Simulation summary

hexagonal As1 Br1 Hg3 Se4 [P63mc] by r²SCAN+rVV10 shifted to the HSE06 gap -> refractive index at long wavelengths 2.84, electronic permittivity 8.09, refractive index at 589 nm 3.35, birefringence at long wavelengths 0.351, birefringence at 589 nm 0.629, onset of direct absorption at 1 per μm 2.19 eV
monoclinic C10H8Ag3ClN2O4S2 [C2/c] by r²SCAN+rVV10 shifted to the HSE06 gap -> refractive index at long wavelengths 1.97, electronic permittivity 3.89, refractive index at 589 nm 2.05, birefringence at long wavelengths 0.325, birefringence at 589 nm 0.392, Abbe number 15
monoclinic NiC2N2H4S4 [P21/c] by r²SCAN+rVV10 shifted to the HSE06 gap -> refractive index at long wavelengths 2.06, electronic permittivity 4.23, refractive index at 589 nm 2.14, birefringence at long wavelengths 0.379, birefringence at 589 nm 0.436, Abbe number 15
orthorhombic Br1 Cs2 I3 Pd1 [Amm2] by r²SCAN+rVV10 shifted to the HSE06 gap -> refractive index at long wavelengths 1.90, electronic permittivity 3.59, refractive index at 589 nm 2.01, birefringence at long wavelengths 0.299, birefringence at 589 nm 0.431, onset of direct absorption at 1 per μm 2.78 eV